When rutile-phase TiO2(110), fluorinated and restructured, with terminal and bridging F, 2 F having replaced each of 2.6 O per nm² (lateral cell area of 1.15 nm²) is calculated with r2SCAN+rVV10 (remark: a rebuilt layer, which a real surface needn't reach; sensitive to the slab's thickness), the average Bader charge before modification on lifted surface Ti bonded to 1 added F is 2.36 e, the mean Bader charge after the modification, lifted surface Ti bonded to 1 F of the added atoms is 2.41 e, the mean length of the intact back bonds to F, O before the modification (lifted surface Ti bonded to 1 F of the added atoms) is 1.933 Å and the mean length of the intact back bonds to F, O after the modification (lifted surface Ti bonded to 1 F of the added atoms) is 1.948 Å.
When hydroxylated α-Al2O3(1-102), with 4.1 terminal OH and 4.1 bridging OH per nm², after replacing 8.2 OH per nm² by Br (lateral cell area of 1.22 nm²) is calculated with r2SCAN+rVV10 (remark: a rebuilt layer, which a real surface needn't reach; the starting surface has a lower form), the average Bader charge before modification on lifted surface Al bonded to 2 added Br is 2.58 e and the mean Bader charge after the modification, lifted surface Al bonded to 2 Br of the added atoms is 2.50 e.
We ran r2SCAN+rVV10 on bare ZrO2(001) (monoclinic, rearranged, 16.8 HF adsorbed per nm²) (lateral cell area of 1.07 nm²) (remark: a rebuilt layer, which a real surface needn't reach) and found that its average Bader charge before modification on lifted surface Zr bonded to 6 added F is 2.59 e, its mean Bader charge after the modification, lifted surface Zr bonded to 6 F of the added atoms is 2.86 e, its mean interatomic distance r(Zr–O) in the unmodified structure for back bonds that remain intact when surface Zr binds 6 added F and is lifted is 1.961 Å and its mean d(Zr–O) of intact back bonds after modification (lifted surface Zr bearing 6 added F) is 2.252 Å.
When H-passivated 4H-SiC(000-1), one H per surface C, after H→Cl exchange of 12.2 atoms per nm² (lateral cell area of 0.98 nm²) is calculated with r2SCAN+rVV10 (remark: a rebuilt layer, which a real surface needn't reach; on the hexagonally stacked one of this polytype's two terraces), the Q_Bader (mean, before modification) of surface Si that ends up bonded to 1 added Cl is 2.91 e, the Q_Bader (mean, after modification) of surface Si bonded to 1 added Cl is 2.92 e, the starting mean length of the surviving Si–C back bonds at surface Si to which 1 added Cl will be bonded is 1.873 Å and the mean bond distance from surface Si carrying 1 added Cl to its back-bonded C neighbors, intact bonds, after modification is 1.885 Å.